First-principles data

Q: What does MS-PBEl give for wurtzite ZnS [P63mc] (+2.4% uniaxial strain along [11-20])?
A: The calculated VBM–CBM gap is 2.49 eV.
In experiments on unstrained ZnS (2H, P63mc), the band gap is 3.91 eV (2 K, gap at Gamma).

Task: estimate the HSE06 result for monoclinic SnThK2Se2S2 [P2/m].
Answer: calculated VBM–CBM gap 1.86 eV